Simulation summary

Calculations on CeAg3Br2Cl6 (C2/m) with r2SCAN+rVV10 yield a volume-normalized absorption cross section of a small nanosphere in water (400–700 nm) of 8.5 μm²/μm³ and a volume-normalized absorption cross section of a small nanosphere in water (700–1350 nm) of 11 μm²/μm³.
Calculations on ScPd4Ga (C2/m) with r2SCAN yield a volume-normalized absorption cross section of a small nanosphere in water (400–700 nm) of 17 μm²/μm³ and a volume-normalized absorption cross section of a small nanosphere in water (700–1350 nm) of 5.8 μm²/μm³.
Calculations on Ca2Au2Al (C2/c, monoclinic) with r2SCAN yield a volume-normalized absorption cross section of a small nanosphere in water (400–700 nm) of 31 μm²/μm³ and a volume-normalized absorption cross section of a small nanosphere in water (700–1350 nm) of 4.3 μm²/μm³.
With r2SCAN, we obtain for ZrCd (P4/nmm, tetragonal) a volume-normalized absorption cross section of a small nanosphere in water (400–700 nm) of 14 μm²/μm³ and a volume-normalized absorption cross section of a small nanosphere in water (700–1350 nm) of 5.1 μm²/μm³.
Calculations on Mg3NiGa3Ge2 (P-62m, hexagonal) with r2SCAN yield a volume-normalized absorption cross section of a small nanosphere in water (400–700 nm) of 10 μm²/μm³ and a volume-normalized absorption cross section of a small nanosphere in water (700–1350 nm) of 2.7 μm²/μm³.
Calculations on SrGa2Al2 (I4/mmm, tetragonal) with r2SCAN yield a volume-normalized absorption cross section of a small nanosphere in water (400–700 nm) of 10 μm²/μm³ and a volume-normalized absorption cross section of a small nanosphere in water (700–1350 nm) of 4.1 μm²/μm³.
With r2SCAN, we obtain for Au4GeBi (F-43m, cubic) a volume-normalized absorption cross section of a small nanosphere in water (400–700 nm) of 12 μm²/μm³ and a volume-normalized absorption cross section of a small nanosphere in water (700–1350 nm) of 4.2 μm²/μm³.
With r2SCAN, we obtain for Li2AgAl2 (R-3m, rhombohedral) a volume-normalized absorption cross section of a small nanosphere in water (400–700 nm) of 13 μm²/μm³ and a volume-normalized absorption cross section of a small nanosphere in water (700–1350 nm) of 8.1 μm²/μm³.
Calculations on B2 NiGa (Pm-3m, cubic) with r2SCAN yield a volume-normalized absorption cross section of a small nanosphere in water (400–700 nm) of 22 μm²/μm³ and a volume-normalized absorption cross section of a small nanosphere in water (700–1350 nm) of 10 μm²/μm³.
With r2SCAN, we obtain for Sr2PdAgAl4 (Amm2) a volume-normalized absorption cross section of a small nanosphere in water (400–700 nm) of 22 μm²/μm³ and a volume-normalized absorption cross section of a small nanosphere in water (700–1350 nm) of 7.5 μm²/μm³.
Calculations on Ca3Zn2Ge3 (Cmcm) with r2SCAN yield a volume-normalized absorption cross section of a small nanosphere in water (400–700 nm) of 9.4 μm²/μm³ and a volume-normalized absorption cross section of a small nanosphere in water (700–1350 nm) of 3.1 μm²/μm³.
Calculations on YHfAg6 (Pmm2, orthorhombic) with r2SCAN yield a volume-normalized absorption cross section of a small nanosphere in water (400–700 nm) of 24 μm²/μm³ and a volume-normalized absorption cross section of a small nanosphere in water (700–1350 nm) of 6.1 μm²/μm³.
Calculations on paramontroseite VO2 with r2SCAN+U yield a volume-normalized absorption cross section of a small nanosphere in water (400–700 nm) of 7.1 μm²/μm³ and a volume-normalized absorption cross section of a small nanosphere in water (700–1350 nm) of 12 μm²/μm³.
Calculations on Ba2PdZn2 (C2/m, monoclinic) with r2SCAN yield a volume-normalized absorption cross section of a small nanosphere in water (400–700 nm) of 33 μm²/μm³ and a volume-normalized absorption cross section of a small nanosphere in water (700–1350 nm) of 6.3 μm²/μm³.
Calculations on Ag9Zn2Ga (P4/mmm) with r2SCAN yield a volume-normalized absorption cross section of a small nanosphere in water (400–700 nm) of 28 μm²/μm³ and a volume-normalized absorption cross section of a small nanosphere in water (700–1350 nm) of 1.3 μm²/μm³.
Calculations on ZrIrPdIn (F-43m, cubic) with r2SCAN yield a volume-normalized absorption cross section of a small nanosphere in water (400–700 nm) of 13 μm²/μm³ and a volume-normalized absorption cross section of a small nanosphere in water (700–1350 nm) of 8.4 μm²/μm³.
With r2SCAN+rVV10, we obtain for CsYbAlTe3 (Cmcm, orthorhombic) a volume-normalized absorption cross section of a small nanosphere in water (400–700 nm) of 2.6 μm²/μm³ and a volume-normalized absorption cross section of a small nanosphere in water (700–1350 nm) of 2.2 μm²/μm³.
Calculations on ZrCo6Ge6 (Immm, orthorhombic) with r2SCAN yield a volume-normalized absorption cross section of a small nanosphere in water (400–700 nm) of 12 μm²/μm³ and a volume-normalized absorption cross section of a small nanosphere in water (700–1350 nm) of 5.7 μm²/μm³.
With r2SCAN, we obtain for Ba2Rh3AgSn4 (P-4m2, tetragonal) a volume-normalized absorption cross section of a small nanosphere in water (400–700 nm) of 30 μm²/μm³ and a volume-normalized absorption cross section of a small nanosphere in water (700–1350 nm) of 6.6 μm²/μm³.
With r2SCAN, we obtain for Mg4HfNb3N8 (R-3m) a volume-normalized absorption cross section of a small nanosphere in water (400–700 nm) of 5.3 μm²/μm³ and a volume-normalized absorption cross section of a small nanosphere in water (700–1350 nm) of 22 μm²/μm³.
With r2SCAN, we obtain for B2 YIn (Pm-3m, cubic) a volume-normalized absorption cross section of a small nanosphere in water (400–700 nm) of 14 μm²/μm³ and a volume-normalized absorption cross section of a small nanosphere in water (700–1350 nm) of 3.6 μm²/μm³.
Calculations on Zr2Pt3Zn (P4mm, tetragonal) with r2SCAN yield a volume-normalized absorption cross section of a small nanosphere in water (400–700 nm) of 9.3 μm²/μm³ and a volume-normalized absorption cross section of a small nanosphere in water (700–1350 nm) of 5.1 μm²/μm³.
With r2SCAN, we obtain for Sc3Ga5 (Cmcm, orthorhombic) a volume-normalized absorption cross section of a small nanosphere in water (400–700 nm) of 16 μm²/μm³ and a volume-normalized absorption cross section of a small nanosphere in water (700–1350 nm) of 5.3 μm²/μm³.
With r2SCAN, we obtain for La3Ag2Zn2Si4 (Immm) a volume-normalized absorption cross section of a small nanosphere in water (400–700 nm) of 13 μm²/μm³ and a volume-normalized absorption cross section of a small nanosphere in water (700–1350 nm) of 5.0 μm²/μm³.
With r2SCAN, we obtain for Y2Ni3RhAs4 (P-4m2, tetragonal) a volume-normalized absorption cross section of a small nanosphere in water (400–700 nm) of 17 μm²/μm³ and a volume-normalized absorption cross section of a small nanosphere in water (700–1350 nm) of 6.1 μm²/μm³.
Calculations on La2Pt3Si (Pmm2, orthorhombic) with r2SCAN yield a volume-normalized absorption cross section of a small nanosphere in water (400–700 nm) of 17 μm²/μm³ and a volume-normalized absorption cross section of a small nanosphere in water (700–1350 nm) of 6.4 μm²/μm³.
Calculations on Sr2Rh2Cu15 (R-3m, rhombohedral) with r2SCAN yield a volume-normalized absorption cross section of a small nanosphere in water (400–700 nm) of 18 μm²/μm³ and a volume-normalized absorption cross section of a small nanosphere in water (700–1350 nm) of 4.7 μm²/μm³.
Calculations on Sc3Pd4Ge4 (Immm, orthorhombic) with r2SCAN yield a volume-normalized absorption cross section of a small nanosphere in water (400–700 nm) of 13 μm²/μm³ and a volume-normalized absorption cross section of a small nanosphere in water (700–1350 nm) of 4.5 μm²/μm³.
Calculations on Ni2SnAs (Pmmn, orthorhombic) with r2SCAN yield a volume-normalized absorption cross section of a small nanosphere in water (400–700 nm) of 18 μm²/μm³ and a volume-normalized absorption cross section of a small nanosphere in water (700–1350 nm) of 5.8 μm²/μm³.
With r2SCAN, we obtain for V6MoAl (Amm2, orthorhombic) a volume-normalized absorption cross section of a small nanosphere in water (400–700 nm) of 10 μm²/μm³ and a volume-normalized absorption cross section of a small nanosphere in water (700–1350 nm) of 3.6 μm²/μm³.
With r2SCAN, we obtain for Tb5Ge3C (P63/mcm, hexagonal) a volume-normalized absorption cross section of a small nanosphere in water (400–700 nm) of 15 μm²/μm³ and a volume-normalized absorption cross section of a small nanosphere in water (700–1350 nm) of 6.4 μm²/μm³.
With r2SCAN, we obtain for Pt7Cu (Fm-3m, cubic) a volume-normalized absorption cross section of a small nanosphere in water (400–700 nm) of 12 μm²/μm³ and a volume-normalized absorption cross section of a small nanosphere in water (700–1350 nm) of 2.0 μm²/μm³.